tetragonal AgLiZnS₂ (silver lithium zinc sulfide) (space group I-4m2)
functional: SevenNet-0 (machine-learned potential)
E_form: -0.50 eV/atom

rhombohedral Ni₅CuSe₆ (nickel copper selenide) (space group R-3)
functional: MACE-MPA-0 (machine-learned potential)
remark: without LO-TO splitting
highest-frequency Γ mode without LO–TO splitting: 183 cm⁻¹

AlB2-type TiB₂, 4 GPa
functional: DFT (PBEsol)
lowest zone-centre optic mode frequency (negative when imaginary): 536.9 cm⁻¹

tetragonal InBi intermetallic (space group P4/nmm)
functional: PBEsol+SOC
mean density of states in a window of roughly ±0.2 eV centred on E_F: 0.192 states/eV per atom
⟨v_F⟩: 4.841 10⁵ m/s